## breithauptite (NiSb) (P63/mmc)
GGA-PBE results
DOS near EF (about ±0.2 eV): 0.511 states/eV per atom
average vF: 6.655 10⁵ m/s

## NbC (F4̄3m, cubic), P = 10 GPa
r²SCAN results
DOS near EF (about ±0.2 eV): 0.416 states/eV per atom
average vF: 6.155 10⁵ m/s

## Cu4O2SeS (P2), -0.75% biaxial strain in the (001) plane
GGA-PBEsol results
DOS near EF (about ±0.2 eV): 0.428 states/eV per atom
strain-induced change in total energy: 0.767 meV atom⁻¹

## Ge₂Ga₂Te₅ (P3̄m1, trigonal), under biaxial strain of +1.2% in the (0001) plane
LDA results
remark: doubtful: the k-mesh, or the interpolation on it, may be too coarse
DOS near EF (about ±0.2 eV): 0.340 states/eV per atom

## Pb5C3Ge2 (R3m)
GGA-PBEsol results
DOS near EF (about ±0.2 eV): 0.279 states/eV per atom

## PbSiSb2 (R3m)
GGA-PBEsol results
DOS near EF (about ±0.2 eV): 0.417 states/eV per atom
average vF: 6.377 10⁵ m/s

## Ni6GaBi (Pmm2), +3% biaxial strain in the (010) plane
GGA-PBE results
remark: doubtful
DOS near EF (about ±0.2 eV): 0.884 states/eV per atom

## Ta₂B (I4/mcm, tetragonal), in the unit cell of Mo₂B
GGA-PBEsol results
DOS near EF (about ±0.2 eV): 0.439 states/eV per atom